We ran DD-r2SCANH on C53O (space group F-43m) and found that its calculated bandgap energy is 1.52 eV.
We ran r²SCAN on a neutral N vacancy in Zr4CN (space group I41md) (N-rich) and found that its ΔEf is 4.72 eV.